Formula  System  Method  Remark  Result
the sublimation Hf2(C6H15NSi)2(NMe2)4(s) → Hf2(C6H15NSi)2(NMe2)4(g) (C6H15NSi has SMILES CC(C)(C)[Si](C)(C)[N-2])  molecular crystal, space group P21/c, 2 formula units per primitive cell  r2SCAN-D4//rev-vdW-DF2  the same calculation in rev-vdW-DF2 missed its lab check on differences between like compounds  Δ_subH at 298 K 133.1 kJ mol⁻¹
the reaction Al(CH3CH(CH2)CH3)3* → Al(CH3CH(CH2)CH3)2* + CH3CH(CH2)CH3* on Al-terminated D023-ZrAl3(110)  -  harmonic transition-state theory on optB88-vdW//rev-vdW-DF2  the same calculation in rev-vdW-DF2 missed its lab check on barriers; no saddle, as the path falls straight to the products; a reactant or product has no intact minimum  log10 k_b (s⁻¹ per site, unit coverages) at 300 °C 9.8